Within LAK, the (010) surface of Pb4SnSe5 (space group R-3m) (4.3 Å film) (remark: doubtful: it includes the strain energy of another functional's geometry) is found to have a γ_surf of 0.15 J/m².